Simulation summary

According to LDA+U, C4Cl3CoO4Si (R3) has a calculated energy gap of 3.77 eV.
At the evGW@r2SCAN level, Pb2SnHf3O9 (Cmmm) (constrained to the Pb2SnTi3O9 lattice) shows a calculated energy gap of 2.74 eV.